Computed values

crystal	space group	case	theory	remark	result
IrAl	Pm-3m, No. 221	randomly distributed substitutional Si on Al sites, 12% of Al sites, equivalent to 6.1 per 100 total lattice sites	DFT (PBEsol)	a cell changed shape, which a film might not allow	typical dNN(Si–Si) 3.44 Å; typical nearest-neighbor distance from Si to Al 2.91 Å; typical nearest-neighbor distance from Si to Ir 2.51 Å; typical dNN(Al–Al) 2.87 Å; typical nearest-neighbor distance from Al to Ir 2.58 Å; typical dNN(Ir–Ir) 2.88 Å
dicobalt silicide (Co2Si)	Pnma, No. 62	randomly distributed substitutional Si on Co sites, 9% of Co sites or 6.2 defects per 100 total sites, initial magnetic moments parallel	DFT (PBEsol)	-	typical dNN(Si–Si) 2.53 Å; typical nearest-neighbor distance from Si to Co 2.25 Å; typical dNN(Co–Co) 2.49 Å